Formula, System, Method, Remark, Shortest bond length Zr-N [Å], Longest bond length Zr-N [Å], Bond length Zr-C [Å], Shortest bond length Zr-Co (to the surface) [Å], Longest bond length Zr-Co (to the surface) [Å], Height above the adsorbate-free surface's top heavy atom [Å]
clean CoSi2(111) surface with Si–Co–Si trilayer termination, "Zr atom (bonded to 3 N and C, and to 3 Co of the surface) of intact adsorbed ZrCp(NMe2)3, coverage 0.91 per nm²", r2SCAN+rVV10, "partly dissociated, with a bond stretched by over 18%", 2.25, 2.32, 2.47, 3.22, 3.24, 1.8